pristine C54 TiSi2(001), surface Ti atom (bonded to 8 Si, and to I and Ti of the adsorbate; level with the adsorbate-free surface's top heavy atom; one of 2 alike) beside intact adsorbed TiI4, surface concentration Γ = 0.64 nm⁻²
functional: PBEsol ΔSCF on r2SCAN+rVV10 geometries
remark: its lab check passed, but had no case like this; the thin slab distorts; the surface is metastable, as it has a lower form; partly dissociated, with a bond stretched by over 18%
Ti 2p3/2 BE shift from the substrate signal: 0.51 eV

hydroxylated anatase TiO2(001), with 4.7 terminal OH per nm², surface Ti atom (bonded to 6 O; 1.5 Å below the adsorbate-free surface's top heavy atom) beside intact adsorbed SiCl4, coverage 0.78 per nm²
functional: PBEsol ΔSCF on r2SCAN+rVV10 geometries
remark: its lab check passed, but had no case like this; the real surface's full reconstruction is left out; less sure, as electrons probably drifted into a level that the hole pulls down; less sure for a transition metal in a compound
Ti 2p3/2 BE shift from the substrate signal: -0.14 eV

amorphous Al2O3 bearing 7.2 OH groups per square nanometer, Ti atom (bonded to 4 O, and to O of the surface) of intact adsorbed Ti(OiPr)4, surface concentration Γ = 0.45 nm⁻²
functional: r2SCAN ΔSCF on r2SCAN+rVV10 geometries
remark: not checked against measurements; one small patch, and a learned potential made the glass; the surface is metastable, as it has a lower form; a bond of the surface opens; less sure, as electrons probably drifted into a level that the hole pulls down; less sure for a transition metal in a compound
core-level Ti 2p3/2 binding-energy shift (relative to Ti bonded to 4 O in gaseous Ti(OiPr)4): 0.85 eV
final-state (screening) part of the Ti 2p3/2 shift (relative to Ti bonded to 4 O in gaseous Ti(OiPr)4): -0.97 eV

clean W(110) surface, Ti atom (bonded to 4 N) of intact adsorbed Ti(NMe2)4, surface concentration Γ = 0.88 nm⁻²
functional: RPBE ΔSCF on r2SCAN+rVV10 geometries
remark: not checked against measurements; at best metastable, as a reacted form is lower; less sure for a transition metal in a compound
core-level Ti 2p3/2 binding-energy shift (relative to Ti bonded to 4 N in gaseous Ti(NMe2)4, after adding the adsorbate-free surface's work function): -0.99 eV